{"formula": "unsupported (210) nanosheet comprising 12 cationic layers of antipolar Pbca-Hf0.5Zr0.5O2", "case": "indexed on a 10.0 × 5.2 × 5.1 Å cell, Hf and Zr in alternate planes, bare", "xc": "r2SCAN+rVV10", "remark": "the same calculation in HSE06 missed its lab check; the k-mesh can miss a band edge", "ionization energy from the bulk VBM at the surface with the higher vacuum level [eV]": 6.42, "bulk-referenced IP of the surface with the lower vacuum energy [eV]": 6.23}
{"formula": "isolated slab with 8 metal-atom layers built from bulk P21/c ZrO2 in the (-101) orientation", "case": "with 1 × (O added as a peroxide) on each face per 35 Å² cell", "xc": "HSE06 on r2SCAN+rVV10 geometries", "remark": "this method missed its lab check; the k-mesh can miss a band edge", "ionization energy from the bulk VBM at the surface with the higher vacuum level [eV]": 9.01, "bulk-referenced IP of the surface with the lower vacuum energy [eV]": 7.77}